MgZnSSe (R3m, rhombohedral), (10-10)-plane biaxial strain: -2.4% / PBEsol on HSE06 bands with spin–orbit coupling (remark: doubtful) / orientation-averaged electron mobility at 300 K: 442.8 cm²/(V s) / average electron mobility in the strained plane at 300 K: 420.1 cm²/(V s) / μn (300 K, normal to strain plane): 488.3 cm²/(V s) / μh (300 K, directional average): 55.03 cm²/(V s) / in-plane averaged hole mobility μh (strained plane, T = 300 K): 63.19 cm²/(V s) / hole drift mobility perpendicular to the plane of strain (T = 300 K): 38.72 cm²/(V s)
Sc2Se3 (P-3m1, trigonal) / PBEsol on HSE06 bands with spin–orbit coupling / orientation-averaged electron mobility at 300 K: 49.59 cm²/(V s) / μn (⊥ c, T = 300 K): 51.66 cm²/(V s) / c-axis electron mobility at 300 K: 45.43 cm²/(V s) / μh (300 K, directional average): 31.41 cm²/(V s) / hole mobility within the (001) plane at 300 K: 16.52 cm²/(V s) / hole mobility parallel to c at T = 300 K: 61.18 cm²/(V s)
InTe (R-3m), -2.4% biaxial strain in the (0001) plane / PBEsol on HSE06 bands with spin–orbit coupling (remark: doubtful) / orientation-averaged electron mobility at 300 K: 260.1 cm²/(V s) / average electron mobility in the strained plane at 300 K: 220.2 cm²/(V s) / μn (300 K, normal to strain plane): 340.1 cm²/(V s) / μh (300 K, directional average): 210.5 cm²/(V s) / in-plane averaged hole mobility μh (strained plane, T = 300 K): 82.00 cm²/(V s) / hole drift mobility perpendicular to the plane of strain (T = 300 K): 467.6 cm²/(V s); vs experiment: unstrained InTe (I4/mcm): hole mobility = 150 cm²/(V s)
InBPSb (R3m), -1.5% uniaxial strain along [0001] / PBEsol on HSE06 bands with spin–orbit coupling / orientation-averaged electron mobility at 300 K: 287.3 cm²/(V s) / μn (∥ stress, 300 K): 260.0 cm²/(V s) / average electron mobility perpendicular to the stress at 300 K: 300.9 cm²/(V s) / μh (300 K, directional average): 1124 cm²/(V s) / average hole mobility perpendicular to the stress at 300 K: 1486 cm²/(V s)
Zn3WN4 (I-42m) / PBEsol on HSE06 bands with spin–orbit coupling / orientation-averaged electron mobility at 300 K: 67.87 cm²/(V s) / μn (⊥ c, T = 300 K): 94.44 cm²/(V s) / c-axis electron mobility at 300 K: 14.74 cm²/(V s) / average electron mobility in the strained plane at 300 K: 54.59 cm²/(V s) / μn (300 K, normal to strain plane): 94.44 cm²/(V s) / μh (300 K, directional average): 27.17 cm²/(V s)
zinc-blende BeSe (F-43m, cubic), (110)-plane biaxial strain: -0.8% / PBEsol on HSE06 bands with spin–orbit coupling / orientation-averaged electron mobility at 300 K: 522.7 cm²/(V s) / average electron mobility in the strained plane at 300 K: 462.2 cm²/(V s) / μn (300 K, normal to strain plane): 643.7 cm²/(V s) / μh (300 K, directional average): 289.5 cm²/(V s) / in-plane averaged hole mobility μh (strained plane, T = 300 K): 347.6 cm²/(V s) / hole drift mobility perpendicular to the plane of strain (T = 300 K): 173.4 cm²/(V s)
GeSi3 (P-6m2), -1% biaxial strain in the (0001) plane / PBEsol on HSE06 bands with spin–orbit coupling / orientation-averaged electron mobility at 300 K: 380.9 cm²/(V s) / average electron mobility in the strained plane at 300 K: 532.8 cm²/(V s) / μn (300 K, normal to strain plane): 77.07 cm²/(V s) / hole drift mobility perpendicular to the plane of strain (T = 300 K): 1464 cm²/(V s)
SrSnSe2 (R-3m, rhombohedral) / PBEsol on HSE06 bands with spin–orbit coupling / orientation-averaged electron mobility at 300 K: 105.6 cm²/(V s) / μn (⊥ c, T = 300 K): 125.7 cm²/(V s) / c-axis electron mobility at 300 K: 65.42 cm²/(V s) / μh (300 K, directional average): 61.71 cm²/(V s) / hole mobility within the (001) plane at 300 K: 57.93 cm²/(V s) / hole mobility parallel to c at T = 300 K: 69.28 cm²/(V s)
ordered Mg0.5Zn0.5O (P3m1, trigonal), uniaxial strain ε = +4.5% along [0001] / PBEsol on HSE06 bands with spin–orbit coupling / orientation-averaged electron mobility at 300 K: 221.3 cm²/(V s) / μn (∥ stress, 300 K): 207.4 cm²/(V s) / average electron mobility perpendicular to the stress at 300 K: 228.3 cm²/(V s)
CaS (P63/mmc), -1% uniaxial strain along [11-20] / PBEsol on HSE06 bands with spin–orbit coupling / orientation-averaged electron mobility at 300 K: 52.55 cm²/(V s) / μn (∥ stress, 300 K): 50.69 cm²/(V s) / average electron mobility perpendicular to the stress at 300 K: 53.48 cm²/(V s)
YSc2InN4 (P4mm, tetragonal), (001)-plane biaxial strain: +2.25% / PBEsol on HSE06 bands with spin–orbit coupling (remark: doubtful) / orientation-averaged electron mobility at 300 K: 130.3 cm²/(V s) / average electron mobility in the strained plane at 300 K: 195.2 cm²/(V s) / μn (300 K, normal to strain plane): 0.564 cm²/(V s)
BaZrN2 (I-42d, tetragonal) / PBEsol on HSE06 bands with spin–orbit coupling / orientation-averaged electron mobility at 300 K: 66.82 cm²/(V s) / μn (⊥ c, T = 300 K): 68.70 cm²/(V s) / c-axis electron mobility at 300 K: 63.07 cm²/(V s) / μh (300 K, directional average): 36.00 cm²/(V s) / hole mobility within the (001) plane at 300 K: 42.93 cm²/(V s) / hole mobility parallel to c at T = 300 K: 22.14 cm²/(V s)